rev-vdW-DF2//r2SCAN+rVV10 gives tetrakis(ethylmethylamido)hafnium adsorbed on a full inhibitor layer of butanethiol (bound by BuSH → C4H9S* + ½ H2; 5.7 per nm²), less one molecule per cell, on bare Ru(0001) slab (cell footprint 1.57 nm²) (remark: not checked against measurements) a non-dissociative adsorption energy (negative if bound) of -0.63 eV.
LAK on r2SCAN geometries gives a Ga atom (bonded to 5 O; 3.61 Å from the defect) at interstitial H (charge -1; as a hydroxyl; nearest metals Zn at 2.4 Å, Zn at 2.5 Å, Zn at 2.6 Å, In at 3.3 Å and Ga at 3.4 Å) in low-density amorphous InGaZnO4 (5.53 g/cm³) (remark: such values missed their lab check; a learned potential made the glass; it may ionize in a larger cell; metals trap two of the electrons, and in HSE06 such forms are almost never as stable as charge +1; includes a lasting rearrangement of the glass; the sign means little, as η is near 1) a nuclear quadrupole coupling constant C_Q of ⁷¹Ga of 18.4 MHz.